When gaseous Sb4 (name: tetraantimony) is calculated with r2SCAN-D4//ωB97X-D3(BJ) (remark: not checked against measurements), the vertical ionization energy is 7.99 eV, the adiabatic ionization energy is 7.59 eV, the adiabatic electron affinity is 0.82 eV and the anion vertical detachment energy is 1.41 eV.

We ran transition-state theory on HSE06-D3(BJ)//r2SCAN+rVV10 (no better than guessing on published processes) on the initial uptake of bis(cyclopentadienyl)dihydridomolybdenum with no inhibitor on Cu2O(100) with 5.6 bridging OH per nm² (a model of copper's native oxide) versus amorphous SiO2 with 4.1 OH per nm² (precursor at 10 Pa) (remark: r2SCAN+rVV10 missed its lab check on sticking probabilities; first steps on ideal surfaces, not a film's selectivity; one patch of a glass that a learned potential made; the limits are for a further step that takes 1 s or no time; the slab has a lower form; this approach missed its lab check on selectivity; uptake on SiO2 may be too high; uptake on oxidised Cu may be too low) and found that its lower limit of log10 of the uptake rate on oxidised Cu over that on SiO2 (150 °C) is -17.1, its lower limit of log10 of the uptake rate on oxidised Cu over that on SiO2 (250 °C) is -9.5, its upper limit of log10 of the uptake rate on oxidised Cu over that on SiO2 (150 °C) is -9.1 and its upper limit of log10 of the uptake rate on oxidised Cu over that on SiO2 (250 °C) is -7.4.

When the etch step (*N)2(*NH)Si(NH2) + HF(g) → (*N)2(*NH)SiF + NH3(g) (HF replacing NH2, with a neighbouring group of the surface as the proton's relay) on a-Si<sub>3</sub>N<sub>4</sub> surface model with 4.3 NH<sub>2</sub> sites and 4.3 NH sites per nm² (at the Si that starts bonded to N at 1.71, N at 1.71, N at 1.81 and N at 1.85 Å, whose 1.71 Å bond breaks, 1.16 nm² cell) is calculated with r2SCAN+rVV10 (remark: one patch of a glass that a learned potential made; one site of one small amorphous model; the surface is metastable, as it has a lower form), the highest occupied level of the slab (before the step, relative to vacuum) is -4.52 eV and the lowest unoccupied level of the slab (before the step, relative to vacuum) is -0.78 eV.

We ran RPBE//r2SCAN+rVV10 on the reaction O-Hf(NEt2)3* → O-Hf(NEt2)(NEtCHMe)* + HNEt2 (hydrogen transfer between ligands; following O-H* + Hf(NEt2)4 → O-Hf(NEt2)3* + HNEt2; the grafted Hf is bonded to one O and one OH of the surface) on α-cristobalite SiO<sub>2</sub>(101) with single silanols (one OH per surface Si) at 4.9 per nm² (1.63 nm² cell) (remark: not checked against measurements; other bonds change too) and found that its reaction energy (to the separated products) is 0.69 eV, its reaction energy (to the adsorbed products, before desorption) is 0.87 eV and its desorption energy of the gaseous product is -0.18 eV.

We ran PBE0-D3(BJ)//ωB97X-D3(BJ) on the gas-phase dissociative electron attachment e⁻ + Mo(EtCp)(CO) → Mo(EtCp)⁻ + CO (remark: not checked against measurements) and found that its thermochemical threshold energy at 0 K is 1.49 eV.

We ran ωB97M-V//ωB97X-D3(BJ) on the gas-phase dissociative ionization e⁻ + B(OiPr)3 → B(OiPr)2 + OiPr⁺ (rearranged) + 2 e⁻ (remark: not checked against measurements) and found that its thermochemical threshold energy at 0 K is 11.47 eV.

When an In atom (neighbours O at 2.07, 2.14, 2.15, 2.29 and 2.38 Å; H at 1.89 Å; nearest metal Zn at 2.93 Å; 1.89 Å from the defect) at interstitial H (charge -1; as H on metal; nearest metals In at 1.9 Å, In at 2.0 Å, In at 2.7 Å, Zn at 2.9 Å and In at 3.2 Å) in amorphous phase of In-Ga-Zn-O with 3:1:1 cation stoichiometry is calculated with r2SCAN ΔSCF (remark: not checked against measurements; a learned potential made the glass; usually not the lowest form at this charge; includes a lasting rearrangement of the glass; without the cell's charged background, about 0.2 eV higher per unit of positive charge), the core-level In 3d binding-energy shift (relative to its element's mean in the defect-free film) is -0.12 eV.

We ran optB88-vdW//rev-vdW-DF2 on CH<sub>3</sub>N(CH<sub>3</sub>)CH<sub>2</sub>C(CH<sub>3</sub>)O adsorbed on δ-Ni<sub>2</sub>Si(100) (b < a < c setting) with Ni termination (remark: the same calculation in rev-vdW-DF2 missed its lab check) and found that its adsorption energy (negative if bound) is -2.06 eV and its formation energy (against CH4(g), H2O(g), NH3(g) and H2(g)) is 3.28 eV.

When a slab model of the orthorhombic Pca21 Hf<sub>0.5</sub>Zr<sub>0.5</sub>O<sub>2</sub> (101) surface (free-standing, 8 cation layers) (polar axis c, Hf and Zr in alternate planes, with 1 × (O replaced by NH) on each face per 37 Å² cell) is calculated with r2SCAN+rVV10 (remark: the same calculation in HSE06 missed its lab check; sensitive to the arrangement of H; the k-mesh can miss a band edge), the ionisation energy (from the bulk band edge, polarization's positive face) is 5.40 eV and the ionisation energy (from the bulk band edge, polarization's negative face) is 6.99 eV.

We ran r2SCAN+rVV10 on an isolated slab with 3 metal-atom layers built from bulk Fm-3m HfO<sub>2</sub> in the (111) orientation (bare, held to its symmetry) (remark: not checked against measurements; keeps its phase only while its symmetry is held) and found that its mean bond length of O bound to 3 cations (at the surface) is 2.20 Å, its mean Bader charge of O bound to 3 cations (at the surface) is -1.35 e, its mean bond length of O bound to 4 cations (at the surface) is 2.17 Å and its mean Bader charge of O bound to 4 cations (at the surface) is -1.35 e.

We ran HSE06 on interstitial Sc in diamond cubic Si (Fd-3m) (charge +2, spin 1/2, about C3v symmetry, nucleus: Si with 4 Si at 2.36 Å, 4.53 Å from the atom with the most spin, mean of 3 alike) (remark: the isotropic part lacks core polarization) and found that its isotropic ²⁹Si hyperfine coupling a is -18.6 MHz and its axial ²⁹Si hyperfine coupling b (A∥ = a + 2b) is -0.47 MHz.

We ran B2GP-PLYP-D3(BJ)//ωB97X-D3(BJ) on the gas-phase dissociative ionization e⁻ + PtCp(OH) → PtCp⁺ + OH + 2 e⁻ (remark: not checked against measurements; a ground state's spin is unsure) and found that its thermochemical threshold energy at 0 K is 10.87 eV.